| crystal | functional | stiffness under even strain [GPa] | static permittivity | binding of H2O [kJ/mol] |
|---|---|---|---|---|
| SiO2 of ATO topology with 12 –CF2– bridging units | PBE-D4 | 41.2 | 3.97 | 22.7 |